| formula | space group | theory | shortest bond length from As to its first coordination sphere [Å] | maximum first-shell As–neighbour separation r_max [Å] |
|---|---|---|---|---|
| Al6AsP5 | Cm | r²SCAN | 2.435 | 2.440 |
| As2 Nb1 | C2/m | r²SCAN | 2.447 | 3.060 |
| As3 Ga6 P2 Sb1 | Cm | r²SCAN | 2.350 | 2.594 |